Simulation summary

Within r²SCAN, a (10-10) slab of trigonal Al5Bi6IrO36W6 [P321, trigonal] is found to have a surface formation energy of 0.83 J m⁻².
Within r²SCAN, monoclinic Mg4N4OSr3 [P2/m, monoclinic] is found to have a magnetic moment per atom of 0.00 μB per atom.
Within GGA-PBEsol, hexagonal AsC4HfTa2Ti2 [P63/mmc, hexagonal] is found to have a rigidity modulus of 163 GPa and a modulus of elasticity of 403 GPa.
Within r²SCAN, NaRh3GeO8 [R-3m] is found to have a formation energy of -1.21 eV/atom.
Within r²SCAN, Zr4As5 [R-3m] is found to have a formation energy of -1.06 eV/atom.
monoclinic Ac2S7Si2 [P21/c, monoclinic] was studied in HSE, where its calculated direct gap E_g^dir equals 3.34 eV.
Within HSE, hexagonal GeO3Tl2 [P63/m, hexagonal] is found to have a calculated electronic band gap of 3.31 eV.
orthorhombic Be4Te5Zn [Cmc21, orthorhombic] was studied in r²SCAN, where its formation energy equals -0.47 eV/atom.
Neutral V_N in hexagonal CaInN [P63mc, hexagonal] (in the nitrogen-rich limit) was studied in r2SCAN+rVV10, where its E_form equals 2.80 eV.
Within r²SCAN, Mg6GaO8 [Fm-3m] is found to have a formation energy of -2.65 eV/atom.
Mg3Sc2Al8Te8S10 [R-3m] was studied in HSE06+D3, where its calculated direct gap E_g^dir equals 3.15 eV, its calculated electronic band gap E_g with SOC included equals 2.69 eV, its theoretical density equals 3.77 g/cm³ and its energy relative to the most stable decomposition products equals 47 meV per atom.
Within r²SCAN, orthorhombic CsIr2Si7Sr2 [Cmcm, orthorhombic] is found to have a surface energy of the most stable facet and termination of 0.04 J m⁻² and an electron work function for the energetically most favorable surface orientation and termination of 1.35 eV.